Computed values

| formula | symmetry | system | method | remark | result |
|---|---|---|---|---|---|
| amorphous mixed oxide of indium, gallium and zinc in the atomic proportions 2:1:3 | - | O atom (bonded to 2 In and 2 Zn; 3.08 Å from the defect) at an O vacancy holding two H (charge +2; as one H on metal and a hydroxyl; the missing O was bonded to 3 In and 1 Zn; nearest metals In at 2.0 Å, Zn at 2.3 Å, In at 2.4 Å, In at 2.8 Å and Zn at 2.8 Å) | HSE06 on r2SCAN geometries | such values missed their lab check; a learned potential made the glass | nuclear quadrupole coupling constant C_Q of ¹⁷O -2.34 MHz |
| the reaction HCOOH* → CHOH* + O* on Mo(321) precovered with 6.3 Br per nm² | - | 1.11 nm² cell | RPBE//rev-vdW-DF2 | not checked against measurements | Δ_rE for separately adsorbed species -1.22 eV |
| amorphous mixed oxide of indium, gallium and zinc in the atomic proportions 5:1:6 | - | In atom (bonded to 6 O; 3.95 Å from the defect) at an O vacancy holding one H (charge -1; as H on metal; the missing O was bonded to 3 In and 1 Ga; nearest metals In at 2.2 Å, In at 2.6 Å, Ga at 2.7 Å, In at 2.8 Å and In at 3.3 Å) | r2SCAN meta-GGA | not checked against measurements; a learned potential made the glass; it may ionize in a larger cell; metals trap two of the electrons, and in HSE06 such forms are almost never as stable as charge +1; without the cell's charged background, about 0.2 eV higher per unit of positive charge; with the core hole its sign may differ | initial-state indium 1s core-electron binding energy minus its mean value in the film without defects -0.29 eV; initial-state ΔBE(In 1s) vs. the same atom without the defect -0.04 eV |
| monoclinic HfO2 | P21/c | Te on O's site, charge +2, on the O site with 3 Hf at 2.04 to 2.14 Å | r2SCAN meta-GGA | such values missed their lab check | initial-state O 1s core-level shift ΔE_B with respect to the perfect crystal for the atom at 3.1 Å from the defect centre 0.33 eV; initial-state O 1s core-level shift ΔE_B with respect to the perfect crystal for the atom at 3.3 Å from the defect centre 0.18 eV; initial-state O 1s core-level binding-energy shift relative to the perfect crystal (single atom 3.4 Å from the defect center, lower value of the 2 inequivalent sites at that distance) 0.47 eV; initial-state ΔE_B(O 1s) w.r.t. perfect crystal (one atom at r = 3.4 Å from defect center, higher-valued of 2 site types at this r) 0.69 eV; initial-state O 1s core-level shift ΔE_B with respect to the perfect crystal for the atom at 3.5 Å from the defect centre 0.32 eV; initial-state O 1s core-level shift ΔE_B with respect to the perfect crystal for the atom at 3.7 Å from the defect centre 0.63 eV |
| the gas-phase ligand exchange Pt(CH3)3Cp + Si2H6 → PtH(CH3)2Cp + CH3SiH2SiH3 | - | - | ωB97M-V on a saddle from the learned potential OrbMol-v2 | not checked against measurements; DFT didn't confirm this saddle | singlet transition-state energy without ZPE relative to the free reactants 150.0 kJ/mol |
| monoclinic ZrO2 | P21/c | Cl on O's site next to La on Zr's site, charge +1, spin 1/2, on the O site with 3 Zr at a mean 2.09 Å, about C1 symmetry, nucleus: O with 4 Zr at 2.17 to 2.28 Å, 2.8 Å from the atom with the most spin | r2SCAN on HSE06 geometries | this charge is never the stable one | ¹⁷O quadrupolar coupling constant C_Q -0.96 MHz; Voronoi atomic spin population ρ 0.028 electrons |
| the reaction Ni(cyclo[CCHCHCHCH])(CH2CHCH2)* → Ni(CH2CHCH2)* + cyclo[CCHCHCHCH]* on Al-terminated Ni2Al3(10-11) | - | - | optB88-vdW//rev-vdW-DF2 | this method puts whole depositions too far uphill; an adsorbate's ring lies on the surface, and has nearly left its metal | Δ_rE for separately adsorbed species -0.30 eV |
| amorphous In-Zn oxide (In:Zn = 1:3) | - | In atom (bonded to 6 O; 3.89 Å from the defect) at an O vacancy holding one H (charge -1; as H on metal; the missing O was bonded to 1 In and 3 Zn; nearest metals Zn at 1.3 Å, In at 2.0 Å, Zn at 2.1 Å, Zn at 2.3 Å and Zn at 3.1 Å) | r2SCAN meta-GGA | not checked against measurements; a learned potential made the glass; it may ionize in a larger cell; metals trap two of the electrons, and in HSE06 such forms are almost never as stable as charge +1; without the cell's charged background, about 0.2 eV higher per unit of positive charge; with the core hole its sign may differ | initial-state indium 1s core-electron binding energy minus its mean value in the film without defects 0.02 eV; initial-state ΔBE(In 1s) vs. the same atom without the defect -0.14 eV |